{"compound": "amorphous Si3N4 with surface densities of 4.3 NH2 and 4.3 NH per nm²", "system": "reaction [C6H4N3]* + Ru(tmm)(CO)3 → [C6H4N3]Ru(tmm)(CO)2* + CO (Ru(tmm)(CO)3 = tricarbonyl(trimethylenemethane)ruthenium) at a full inhibitor layer of benzotriazole (bound by benzotriazole + NH2* → C6H4N3* + NH3; 3.4 per nm²), less one molecule per cell,, 1.16 nm² cell", "method": "HSE06-D3(BJ)//r²SCAN+rVV10", "remark": "not checked against measurements; from a constrained structure, not a true saddle; its edge-sharing tetrahedra may be unusually reactive; one patch of a glass that a learned potential made; the slab has a lower form", "transition-state energy (relative to the separated reactants) [eV]": 1.31, "activation barrier (from the adsorbed state) [eV]": 2.06}